SnGeSi4 (space group Cm), (010) surface, 8.0 Å film, hydrogen-capped by PBEsol -> distance between the film's outermost nuclei other than H 6.174 Å, shortest distance between two atoms other than H 2.341 Å